DFT results

180° domain wall on (010) in polar orthorhombic (Pca21) HfO2, with the tetragonal pattern reversed and the polar layers shifted by half a cell, strained across the polar axis by 0% along a and +3% along b / LDA on r2SCAN+rVV10 geometries (remark: not checked against measurements; the cell's two walls differ) / wall energy 380.1 mJ/m² / barrier for the whole wall to move one step (with oxygen staying in its cation tetrahedron) 359.0 mJ/m²